Computed values

| Formula | Case | Theory | Remark | Result |
|---|---|---|---|---|
| GeH(GeH3)(OH)-H + CH3CO3H reaction (Ge–H oxidation in water, Ge cluster model) | etchant conc. 1 M, single-step oxidation, 3 added explicit H₂O | ωB97M-V/SMD//B3LYP-D4 | this method missed its lab check; probably too high, as this functional overestimates saddles with a long O-O bond | Gibbs energy of the transition state relative to the separated reactants (Ge-O forms, H-O forms, Ge-H breaks, O-O breaks and 2 H transfers, 25 °C) 124.2 kJ/mol |
| gaseous HfCpBr2⁻ | singlet, anion of: dibromo(cyclopentadienyl)hafnium | PBE0-D3(BJ)//ωB97X-D3(BJ) | a ground state's spin is unsure | electronic energy of the triplet relative to the singlet -0.08 eV |